Computed values

Fe2PdNi(100) (space group I4/mmm, no. 139), slab thickness = 7.2 Å by rMS-RPBEl → work function 4.35 eV
Hf4Zr3Ti (space group Pmn21), (110) surface, 10.6 Å film by r2SCAN → work function 3.58 eV
SrIrIn2Ga2(001) (space group Pmma, no. 51), slab thickness = 21.8 Å by HSE06 → work function 3.07 eV
L21 TiFe2Si(110), slab thickness = 9.9 Å by r2SCAN → work function 4.40 eV
K2AuCoO4 (space group Amm2), (010) surface, 11.1 Å film by PBEsol → work function 3.19 eV
MgTi2Mo, (110)-oriented film, approximately 9 Å thick, indexed in the unit cell of the ordered structure by MGGAC → work function 4.37 eV
TaNbCo(110) (space group Fmmm, no. 69), slab thickness = 6.4 Å by SOGGA → work function 4.22 eV
HfZrCS(11-20) (space group R3m, no. 160), slab thickness = 10.1 Å by r2SCAN → work function 3.51 eV
Co2Pt3Cu(101) (space group P4/mmm, no. 123), slab thickness = 10.4 Å by PBEsol → work function 4.86 eV
LaPb(001) (space group I41/amd, no. 141), slab thickness = 5.5 Å by r²SCAN+SOC → work function 2.69 eV
LaFe2Si(11-20) (space group R-3m, no. 166), slab thickness = 4.0 Å by r²SCAN+rVV10 → work function 3.65 eV
La2Rh2Au(100) (space group P4/mbm, no. 127), slab thickness = 7.4 Å by r2SCAN → work function 2.50 eV
BaGa2Al4, (110)-oriented film, ~9 Å thick, indexed on the ordered crystal's axes, outermost Ga replaced by In by WC → work function 3.90 eV
LaScSe2, (11-20)-oriented film, ~12 Å thick, indexed on the ordered crystal's axes, outermost La replaced by Lu by PBEsol → work function 3.15 eV
MnFe2PtNi2(110) (space group P4mm, no. 99), slab thickness = 7.4 Å by PBEsol (remark: not the ground state) → work function 4.74 eV
Nb2MoGa2(101) (space group P4/mbm, no. 127), slab thickness = 10.9 Å by r²SCAN+SOC → work function 4.01 eV